{"compound": "rhombohedral NiCoFeMn", "space_group": "No. 160", "system": "+4.5% biaxial strain in the (0001) plane, other dimensions held", "method": "DFT-r2SCAN", "magnetization M [μ_B/atom]": 2.20, "lab value": "unstrained NiCoFeMn (fcc, Fm-3m): saturation moment per atom 0.19 μB (as-cast, not at 0 K)"}
{"compound": "tetragonal Ni3FeV2", "space_group": "No. 123", "method": "DFT (LDA)", "magnetization M [μ_B/atom]": 0.49}
{"compound": "HoSe", "space_group": "I4/mmm", "method": "GAM", "magnetization M [μ_B/atom]": 0.00}
{"compound": "monoclinic Ru2FeCrTa2", "space_group": "No. 12", "system": "+4.5% uniaxial strain along [100]", "method": "LDA (VWN)", "magnetization M [μ_B/atom]": 0.18}
{"compound": "monoclinic Pt3PdCo4", "space_group": "No. 8", "method": "MS-B86bl", "magnetization M [μ_B/atom]": 1.19}
{"compound": "wolframite-type MnMoO4", "space_group": "P2/c", "system": "-2.25% biaxial strain in the (001) plane", "method": "SCAN", "magnetization M [μ_B/atom]": 0.83}
{"compound": "tetragonal RuHf3Ca4O12", "space_group": "No. 123", "method": "DFT-HSE06", "magnetization M [μ_B/atom]": 0.10}
{"compound": "tetragonal FeBiO3", "space_group": "No. 99", "system": "+2.4% uniaxial strain along [110], other dimensions held", "method": "r2SCAN+rVV10", "magnetization M [μ_B/atom]": 0.00, "lab value": "FeBiO3 (perovskite): saturation moment per atom 0.01 μB (in a saturating field, 5 K, weak ferromagnetism of canted antiferromagnet, epitaxial film, SQUID magnetometry)"}